Task: estimate the LDA result for Sr-doped polar orthorhombic HfO2 (Pca2₁) with Sr on 3.12% of cation sites and charge-compensating vacancies on 1.56% of O sites (film orientation (001), biaxial strain +2%, alloy model: one Hf31SrO63 SQS, domain state: single, tensor axes: 1 = long axis, 3 = P direction from the fluorite reference) (remark: not checked against measurements).
Answer: elastic tensor component C44 87 GPa, elastic tensor component C55 78 GPa and elastic tensor component C66 111 GPa

Q: What does transition-state theory with Eckart tunneling on r2SCAN-D4//ωB97X-D3(BJ) give for the silylation channel of the gas-phase RuCl2(CO)3 + SiH4 reaction leading to Ru(SiH3)Cl(CO)3 + HCl (remark: not checked against measurements)?
A: The decadic logarithm of the reaction rate constant in cm³ per molecule per second at 100 °C in the high-pressure limit is -14.2, the decadic logarithm of the reaction rate constant in cm³ per molecule per second at 200 °C in the high-pressure limit is -14.0, the decadic logarithm of the reaction rate constant in cm³ per molecule per second at 300 °C in the high-pressure limit is -13.8 and the decadic logarithm of the reaction rate constant in cm³ per molecule per second at 400 °C in the high-pressure limit is -13.7.